Formula & Space group & System & Theory & Remark & Result \\
\hline
tetragonal dicalcium silicate & #122 & - & DFT-r2SCAN & - & electronic permittivity by r2SCAN 2.76 \\
PbMg2O4 & Pmma & light: lamp, lifetime: 1, gap: HSE06, bands: semilocal & a photovoltaic cell's simulation (drift-diffusion, with HSE06's gap and AMSET on r2SCAN's bands) & - & cell efficiency under the lamp 21.8 %; open-circuit voltage under the lamp 0.79 V; short-circuit current per watt under the lamp 371 mA/W; fill factor under the lamp 74 % \\
monoclinic copper chromium titanium oxide (CuCrTiO$_{4}$) & #11 & - & r2SCAN+U & - & volume 10.5 Å³/atom \\
cubic TiVRuAl intermetallic & #216 & - & DFT-r2SCAN & - & bulk modulus 175 GPa \\
CaMg3Te4 & P4/mmm & start: r²SCAN & G0W0@r2SCAN & - & least direct gap by G0W0 from r2SCAN 2.06 eV; excess of the least direct gap over the band gap by G0W0 from r2SCAN 0.46 eV \\
orthorhombic magnesium palladium vanadium oxide (MgPdV$_{2}$O$_{6}$) & #38 & - & r2SCAN+U & - & volume 14.8 Å³/atom \\
tetragonal Ti$_{2}$Zn$_{3}$Sn intermetallic & #139 & - & DFT-r2SCAN & - & formation energy -0.27 eV/atom \\
Cu2RuO6 & P42/mnm & - & DFT-r2SCAN & - & density 6.09 g/cm³; energy above competing phases 78 meV/atom; cohesive energy 4.14 eV/atom; states at Fermi level 0.18 per eV per atom \\
monoclinic Y$_{8}$MnFe$_{4}$Sc$_{2}$GaO$_{24}$ & #9 & - & DFT-HSE06 & - & calculated band gap 2.74 eV \\
orthorhombic lithium nickel oxide (LiNi$_{3}$O$_{4}$) & #65 & - & DFT-HSE06 & - & Young's modulus in HSE06 250 GPa; shear modulus in HSE06 99 GPa; bulk modulus 181 GPa \\
triclinic TiRu$_{2}$ intermetallic & #2 & - & DFT-r2SCAN & - & formation energy -0.51 eV/atom \\
monoclinic V$_{2}$SiSe$_{5}$ & #12 & - & r2SCAN+rVV10 & - & density 4.97 g/cm³; energy above competing phases 61 meV/atom; cohesive energy 4.28 eV/atom; states at Fermi level 0.13 per eV per atom \\
cubic RbBaBi$_{6}$ intermetallic & #225 & - & r2SCAN+rVV10 & - & bulk modulus 42 GPa \\
orthorhombic ruthenium vanadium oxide (RuVO$_{5}$) & #62 & - & r2SCAN+rVV10 & - & formation energy -1.74 eV/atom \\
tetragonal chromium dihydride & #139 & - & PBEsol+DMFT at 600 K with a fixed double counting, paramagnetic & - & paramagnet's gap by DMFT 0.0 eV; largest instantaneous local moment along one axis by DMFT 3.11 μB; paramagnet's largest lasting local moment along one axis by DMFT 2.62 μB \\
orthorhombic zirconium platinum germanide (ZrPtGe) & #62 & - & r2SCAN+D4 & - & net magnetic moment 0.00 μB/atom \\
cubic Cd$_{4}$O$_{3}$Te & #215 & - & DFT-r2SCAN & - & formation energy -0.86 eV/atom \\
trigonal B$_{13}$O$_{6}$S$_{9}$ & #150 & (10-12) face & r2SCAN+rVV10 & perhaps lowered by a distortion & surface energy 0.65 J/m2 \\
CuNi2CrO6 & P21/m & - & r2SCAN+U & - & net magnetic moment 0.05 μB/atom \\
B2TeS2 & P1 & - & r2SCAN+rVV10 & - & density 3.69 g/cm³; energy above competing phases 21 meV/atom; cohesive energy 4.62 eV/atom \\
Ga5C4 & P21 & - & DFT-r2SCAN & - & density 4.79 g/cm³; energy above competing phases 43 meV/atom; cohesive energy 4.92 eV/atom; states at Fermi level 0.14 per eV per atom \\
trigonal iron scandium tantalum sulfide (FeSc$_{2}$TaS$_{6}$) & #149 & - & r2SCAN+rVV10 & - & density 4.43 g/cm³; cohesive energy 5.50 eV/atom; states at Fermi level 0.364 per eV per atom \\
orthorhombic lanthanum nickel selenide (La$_{2}$Ni$_{2}$Se$_{5}$) & #55 & - & r2SCAN+rVV10 & - & volume 22.8 Å³/atom \\
cubic manganese molybdenum oxide (Mn$_{3}$MoO$_{6}$) & #206 & - & r2SCAN+U & - & volume 11.2 Å³/atom \\
rhombohedral Nb$_{2}$VMn$_{3}$ intermetallic & #166 & - & DFT-r2SCAN & - & highest zone-centre line's slope with pressure 3.29 cm⁻¹ per GPa; highest zone-centre line's Grüneisen parameter 1.28; highest Raman-active line's slope with pressure 2.35 cm⁻¹ per GPa; least Grüneisen parameter of a zone-centre line above 50 cm⁻¹ 0.99; bulk modulus under hydrostatic pressure 148 GPa; highest vibration at Γ, without the longitudinal shift 380 cm⁻¹ \\
monoclinic TeSe$_{2}$ & #5 & - & r2SCAN+rVV10 & - & volume 28.8 Å³/atom \\
monoclinic CaLaMnTaO$_{6}$ & #4 & - & r2SCAN+U & - & shear modulus 66 GPa; Young's modulus 172 GPa \\
orthorhombic tantalum germanide (TaGe$_{9}$) & #65 & - & DFT-r2SCAN & - & calculated band gap 0.00 eV \\
tetragonal Mn$_{6}$GeO$_{8}$ & #82 & - & r2SCAN+U & - & volume 12.3 Å³/atom \\
orthorhombic copper beryllium oxide (Cu$_{2}$Be$_{2}$O$_{5}$) & #53 & - & DFT-r2SCAN & - & net magnetic moment 0.00 μB/atom \\
ScVTe2 & P-3m1 & - & r2SCAN+rVV10 & - & net magnetic moment 0.62 μB/atom \\
K2MoCrAs2 & P-6 & - & DFT-r2SCAN & - & density 3.72 g/cm³; energy above competing phases 114 meV/atom; cohesive energy 3.10 eV/atom; states at Fermi level 0.15 per eV per atom \\